{"formula": "manganese(III) fluoride", "sg": "P4_2/mnm", "xc": "r²SCAN+U", "conduction-band effective mass [m_e]": 7.20}
{"formula": "Ac(OH)2Cl", "sg": "Pnma", "xc": "r²SCAN", "conduction-band effective mass [m_e]": 0.42}